First-principles data

## MgZrPdZn(110) slab [F-43m], slab thickness = 4.6 Å
r2SCAN+SOC results
E_surf: 1.4 J m-2

## B2 LuCd(110) slab, slab thickness = 15.3 Å
r2SCAN results
E_surf: 1.2 J m-2

## Zr2AgAl2(100) slab [P4/mbm], slab thickness = 16.6 Å
r2SCAN+SOC results
remark: doubtful: it includes the strain energy of another functional's geometry
E_surf: 1.9 J m-2

## CsGaBiH(11-20) slab [P3m1], slab thickness = 6.8 Å
HSE06 results
remark: doubtful: it includes the strain energy of another functional's geometry
E_surf: 0.3 J m-2

## PdSn(10-10) slab [P63/mmc], slab thickness = 7.1 Å
r2SCAN results
E_surf: 1.0 J m-2

## Ba2Rh(11-20) slab [P-3m1], slab thickness = 8.8 Å
PBEsol results
E_surf: 0.4 J m-2

## HfNbIn(110) slab [I4mm], slab thickness = 7.5 Å
PBEsol results
E_surf: 1.8 J m-2

## NpSi [Cmcm], (001) surface, 17.0 Å film
r2SCAN results
E_surf: 1.4 J m-2

## Sc3O [P6322], (11-20) surface, 5.6 Å film
HSE06 results
remark: doubtful: it includes the strain energy of another functional's geometry
E_surf: 1.5 J m-2

## LaNiAgSi2(100) slab [P4/nmm], slab thickness = 8.3 Å
PET-OMat-S (machine-learned potential) results
E_surf: 1.2 J m-2

## scheelite YNbO4(101) slab, slab thickness = 14.0 Å
SevenNet-l3i5 (machine-learned potential) results
E_surf: 1.0 J m-2

## Fe2CoPd3 [P4/mmm], (110) surface, 5.6 Å film
vdW-DF-C09 results
remark: doubtful: it includes the strain energy of another functional's geometry
E_surf: 2.5 J m-2

## CaF2 [Fm-3m], (311) surface, 9.8 Å film
PET-MAD-S 1.6 (machine-learned potential) results
E_surf: 1.1 J m-2
measured: CaF2 (Fm-3m): surface energy 0.45 J/m² (298 K)

## Nb4ZnSi(101) slab [P4/mcc], slab thickness = 7.8 Å
r2SCAN+SOC results
remark: doubtful: it includes the strain energy of another functional's geometry
E_surf: 2.4 J m-2

## V2CrMn [Fm-3m], (110) surface, 6.1 Å film
PET-OMat-S (machine-learned potential) results
E_surf: 3.0 J m-2

## Au3Cu(110) slab [Pmmm], slab thickness = 4.1 Å
EAM (force field) results
E_surf: 1.5 J m-2

## Sr3Ca4Zn(110) slab [P4/mmm], slab thickness = 13.7 Å
HSE06 results
remark: doubtful: it includes the strain energy of another functional's geometry
E_surf: 0.4 J m-2

## TiCuB(001) slab [Cmcm], slab thickness = 7.5 Å
HSE06 results
remark: doubtful: it includes the strain energy of another functional's geometry
E_surf: 2.9 J m-2

## Heusler HfNi2Sn(110) slab, slab thickness = 11.0 Å
optB86b-vdW results
remark: doubtful: it includes the strain energy of another functional's geometry
E_surf: 1.8 J m-2

## Mg3Ir2PtIn3(10-10) slab [P-62m], slab thickness = 13.2 Å
vdW-DF-C09 results
remark: doubtful: it includes the strain energy of another functional's geometry
E_surf: 1.5 J m-2

## TiV2N(100) slab [P4/nmm], slab thickness = 7.5 Å
HSE06 results
remark: doubtful: it includes the strain energy of another functional's geometry
E_surf: 2.9 J m-2

## NbRhSb(110) slab [F-43m], slab thickness = 6.5 Å
HSE06 results
remark: doubtful: it includes the strain energy of another functional's geometry
E_surf: 1.2 J m-2

## Ti4InBiN2 [P-6m2], (11-20) surface, 6.4 Å film
PBEsol results
E_surf: 1.6 J m-2

## ordered Cd0.25Zn0.75S(11-20) slab [R3m], slab thickness = 3.9 Å
r2SCAN results
E_surf: 0.4 J m-2

## ScPdSi(001) slab [Pnma], slab thickness = 11.2 Å
r2SCAN results
E_surf: 1.9 J m-2

## Na2Li2CaBi2(11-20) slab [R-3m], slab thickness = 4.9 Å
PET-OMat-S (machine-learned potential) results
E_surf: 0.4 J m-2

## BaRhPtIn2(100) slab [P4/nmm], slab thickness = 9.3 Å
SG4 results
remark: doubtful: it includes the strain energy of another functional's geometry
E_surf: 0.9 J m-2

## tetragonal GeP(110) slab, slab thickness = 12.5 Å
r2SCAN results
E_surf: 0.6 J m-2

## Sr2CuSi [R3m], (11-20) surface, 4.2 Å film
PBEsol results
E_surf: 0.7 J m-2

## TaFeRhZn(110) slab [F-43m], slab thickness = 4.2 Å
vdW-DF results
remark: doubtful: it includes the strain energy of another functional's geometry
E_surf: 2.0 J m-2

## FePd3(11-20) slab [R-3m], slab thickness = 8.2 Å
MS-PBEl results
remark: doubtful: it includes the strain energy of another functional's geometry
E_surf: 1.8 J m-2

## Zr2PdAl(110) slab [P4/mmm], slab thickness = 8.5 Å
r2SCAN results
E_surf: 1.7 J m-2